[DFT (r2SCAN)] (110)-oriented Mg4Au5Al surface [P4/mmm], thickness t = 9.2 Å: electronic DOS in a window of about ±0.2 eV centered on the Fermi energy = 0.308 states/eV per atom
[rev-vdW-DF2] HfAg [P4/nmm], (001) surface, 13.1 Å film: electronic DOS in a window of about ±0.2 eV centered on the Fermi energy = 0.959 states/eV per atom
[DFT-PBEsol] Ti4PtZn [P4/mmm], (101) surface, 8.9 Å film: electronic DOS in a window of about ±0.2 eV centered on the Fermi energy = 1.031 states/eV per atom
[DFT (r2SCAN)] ScNi, (110) film, thickness t ≈ 9 Å: electronic DOS in a window of about ±0.2 eV centered on the Fermi energy = 0.583 states/eV per atom
[DFT (r2SCAN)] YAu4 [C2/m], (110) surface, 10.6 Å film: electronic DOS in a window of about ±0.2 eV centered on the Fermi energy = 0.347 states/eV per atom
[DFT (LDA)] (11-20)-oriented CoNiCu2 surface [R3m], thickness t = 6.2 Å: electronic DOS in a window of about ±0.2 eV centered on the Fermi energy = 0.964 states/eV per atom, spin polarization near the Fermi level = -67.34 %, largest on-site spin moment = 1.812 μ_B
[optB86b-vdW] Mg3Sc3Pd2Au, (10-10) film, ~12 Å thick, indexed on the ordered crystal's axes: electronic DOS in a window of about ±0.2 eV centered on the Fermi energy = 0.889 states/eV per atom
[DFT-PBEsol] (10-10)-oriented Sc2Fe3Cu surface [P6_3/mmc], thickness t = 12.5 Å: electronic DOS in a window of about ±0.2 eV centered on the Fermi energy = 1.059 states/eV per atom, spin polarization near the Fermi level = -27.82 %, largest on-site spin moment = 2.130 μ_B
[DFT (r2SCAN)] (111)-oriented Y6In2C surface [Fm-3m], thickness t = 11.2 Å: electronic DOS in a window of about ±0.2 eV centered on the Fermi energy = 0.644 states/eV per atom
[DFT-PBEsol] WMo2CrN4 [P-6m2], (11-20) surface, 5.6 Å film (remark: doubtful): electronic DOS in a window of about ±0.2 eV centered on the Fermi energy = 0.636 states/eV per atom
[r2SCAN+SOC] (10-11)-oriented RuNi2Cu2 surface [R-3m], thickness t = 4.4 Å: electronic DOS in a window of about ±0.2 eV centered on the Fermi energy = 1.257 states/eV per atom
[DFT (r2SCAN)] MnP-type PdGe [Pnma], (110) surface, 6.1 Å film: electronic DOS in a window of about ±0.2 eV centered on the Fermi energy = 0.448 states/eV per atom
[DFT-PBEsol] (010)-oriented Ti3VO8 surface [Immm], thickness t = 9.7 Å: electronic DOS in a window of about ±0.2 eV centered on the Fermi energy = 0.274 states/eV per atom, spin polarization near the Fermi level = 94.72 %, largest on-site spin moment = 0.646 μ_B
[r2SCAN+rVV10] (110)-oriented Hf2FeCu surface [Fm-3m], thickness t = 8.9 Å: electronic DOS in a window of about ±0.2 eV centered on the Fermi energy = 0.738 states/eV per atom, spin polarization near the Fermi level = -15.87 %, largest on-site spin moment = 1.781 μ_B
[DFT (r2SCAN)] V2Pt3Zn [P4/mmm], (110) surface, 5.8 Å film: electronic DOS in a window of about ±0.2 eV centered on the Fermi energy = 0.794 states/eV per atom
[DFT (r2SCAN)] MgNi2Si2 [I4/mmm]: electronic DOS in a window of about ±0.2 eV centered on the Fermi energy = 0.485 states/eV per atom
[DFT-PBEsol] HfFeRhAl, (110) film, ~9 Å thick, outermost Al replaced by Ga: electronic DOS in a window of about ±0.2 eV centered on the Fermi energy = 0.681 states/eV per atom, spin polarization near the Fermi level = -46.03 %, largest on-site spin moment = 1.594 μ_B
[TASK] Pt4CuSn [C2/m]: electronic DOS in a window of about ±0.2 eV centered on the Fermi energy = 0.427 states/eV per atom
[DFT-PBEsol] (11-20)-oriented Ti2InN MAX phase surface, thickness t = 4.6 Å: electronic DOS in a window of about ±0.2 eV centered on the Fermi energy = 0.513 states/eV per atom
[optB86b-vdW] MgSc2Ir, (110) film, ~9 Å thick, indexed on the ordered crystal's axes, outermost Ir replaced by Co: electronic DOS in a window of about ±0.2 eV centered on the Fermi energy = 0.843 states/eV per atom
[OFR2] NbPtPd4 [Cmmm]: electronic DOS in a window of about ±0.2 eV centered on the Fermi energy = 0.706 states/eV per atom
[r2SCAN+rVV10] FeAl6Ge2 [P-62m]: electronic DOS in a window of about ±0.2 eV centered on the Fermi energy = 0.288 states/eV per atom
[DFT (r2SCAN)] (010)-oriented La8CuSn2 surface [P-1], thickness t = 19.3 Å: electronic DOS in a window of about ±0.2 eV centered on the Fermi energy = 0.946 states/eV per atom
[DFT-PBEsol] (11-20)-oriented Y2CuAl3 surface [P3m1], thickness t = 6.6 Å: electronic DOS in a window of about ±0.2 eV centered on the Fermi energy = 0.814 states/eV per atom